Computed values

diamond (C), Si_{i} center, neutral, 2 unpaired electrons by PBEsol (partly with r2SCAN force constants) + T-matrix (remark: not checked against measurements; leaves out scattering by the defect's spin or reorientation; from a small supercell, whose images affect the defect strongly) -> ν_res, lowest resonant scattering frequency of phonons, sharp or broad, from phase shifts 7.5 THz
near-interface fluorine interstitial in SiO2/Si(001) model 2, 1.3 Å into the Si from interface 1, bonded to 2 Si at charge +1, bonded to 1 Si at charge -1 by TASK (remark: one site in one model; shallow levels aren't counted; includes a wider rearrangement of the stack; its rebonding leaves an atom further out short of a bond; the defect moves or rebonds away from this site; its depth differs with its charge) -> charge state of lowest formation energy with E_F at the silicon valence band edge 1 e, stable charge state with the Fermi level at the conduction band minimum of Si -1 e
CuAu-I ordered InGaAs2 (P-4m2), Pd_{Ga} center, In and Ga in alternate (001) planes (the real alloy is mostly random), charge -1, atom: As with 1 Ga at 2.42 Å, 1 Pd at 2.44 Å and 2 In at 2.63 Å, 2.4 Å from the defect by r2SCAN ΔSCF (remark: such values missed their lab check; one k-point can split like atoms by about 0.3 eV) -> As 3d XPS chemical shift relative to the defect-free host -0.40 eV, initial-state component of the arsenic 3d XPS chemical shift, referenced to the defect-free host -0.19 eV, final-state relaxation contribution to the As 3d BE shift from the perfect-lattice value -0.21 eV
dissociation of adsorbed Al(CH3)3 into adsorbed Al(CH3)2 and CH3 on the Al/Ni-terminated NiAl(110) surface bearing 2.1 PF3 per nm², 0.94 nm² cell by RPBE//rev-vdW-DF2 -> transition-state energy referenced to the vapour-phase reactant 0.62 eV, TS energy shift, covered minus clean surface, gas-referenced 0.38 eV
an O vacancy near the interface of SiO2 on the polar faces of Al0.25Ga0.75N, 1.0 Å into the amorphous SiO2 from interface 1, the metal face, (0001), of Al0.25Ga0.75N against SiO2 by TASK (remark: one site in one model; shallow levels aren't counted; includes a wider rearrangement of the stack) -> most stable defect charge state with the Fermi energy at the valence-band maximum of Al0.25Ga0.75N 2 e, stable charge state at the CBM of Al0.25Ga0.75N 0.00 e
ZrSiO4 (I41/amd), F on O's site, net spin 0 μB at charge +1 and 1 μB at charge 0 by DD-r2SCAN (remark: one charge is never the lowest (negative U); such values missed their lab check) -> E(q = +1, R_eq of q = 0) − E(q = +1, R_eq of q = +1) 1.08 eV, HR factor, q = +1, starting at the q = 0 geometry 20, 1D effective phonon energy ħΩ, charge +1, +1/0 CCD 47 meV, E(q = 0, R_eq of q = +1) − E(q = 0, R_eq of q = 0) 0.93 eV, HR factor, q = 0, starting at the q = +1 geometry 17, 1D effective phonon energy ħΩ, charge 0, +1/0 CCD 45 meV
amorphous gallium zinc oxide with an atomic Ga:Zn ratio of 1:1, O atom (bonded to 2 Ga and 2 Zn; to 2 Ga and 1 Zn without the defect; 2.37 Å from the defect) at an O vacancy (charge +2; the missing O was bonded to 2 Ga and 1 Zn; nearest metals Zn at 1.6 Å, Ga at 2.2 Å, Ga at 2.6 Å, Zn at 3.2 Å and Ga at 3.3 Å) by DFT (r2SCAN) (remark: such values missed their lab check; a learned potential made the glass; includes a lasting rearrangement of the glass) -> C_Q(¹⁷O) 3.49 MHz, EFG asymmetry parameter η 0.73
2H-AlN, nearest-neighbor Hf_{Al}–V_{Al} pair, charge -1, spin 1/2, about C1 symmetry, nucleus: N with 4 Al at 1.88 to 1.90 Å, 2.89 Å from the atom with the most spin by hybrid DFT (HSE06) -> isotropic part of the nitrogen-14 hyperfine tensor 4.21 MHz, ¹⁴N dipolar HFCC A_dip (A∥ = A_iso + 2A_dip) 1.94 MHz, ¹⁴N quadrupole coupling constant e²qQ/h -0.05 MHz, Voronoi atomic spin population ρ 0.033 electrons, atomic s spin population ρ_s (PAW sphere) 0.002 electrons, p-orbital spin population in the atom's PAW sphere 0.024 electrons
monoclinic P21/c ZrO2 co-doped with Sc (12.5%) and Mo (6.25%) on the cation sublattice, stress-free, one quasi-random Zr26Sc4Mo2O64 cell by r2SCAN+rVV10 (remark: not checked against measurements) -> K_VRH 157 GPa, arithmetic mean of the Voigt and Reuss shear moduli 89 GPa
B1-phase GaN with Zn occupying 12.5% and Sn occupying 12.5% of cation sites, stress-free, one quasi-random Ga36Zn6Sn6N48 cell by HSE06 on r2SCAN+rVV10 geometries (remark: this method missed its lab check) -> computed E_g (counting any defect levels) 1.5 eV
monoclinic HfO2, nearest-neighbor Nb_{Hf}–Y_{Hf} pair, in its lowest form at each charge by hybrid DFT (HSE06) (remark: not checked against measurements) -> P_min (q = 0), lowest principal value of the elastic dipole tensor P_ij (P > 0 for expansion) 1.7 eV, middle principal value of the elastic dipole tensor P_ij at q = 0 (positive = expands the crystal) 3.8 eV, highest principal component of the elastic dipole tensor, P_max (charge state 0, positive for expansion of the host) 6.9 eV
diamond-cubic Ge, nearest-neighbor Al_{Ge}–In_{Ge} pair, net spin 1 μB at charge -1 and 0 μB at charge -2 by DFT (r2SCAN) (remark: the pair isn't bound at some charges) -> mass-weighted displacement ΔQ between charge states -1 and -2 2.06 amu^½ Å, maximum atomic displacement between charge states -1 and -2 0.09 Å